DFT results

Compound; Space group; System; Functional; Density of states within about 0.4 eV of the Fermi level [states/eV per atom]
La2Au3Cu; Pmm2; neutral La on the Au site (next to 3 Au), 24-site supercell; r²SCAN+SOC; 0.705
MgZr5In6; P-1; -; r²SCAN+SOC; 0.543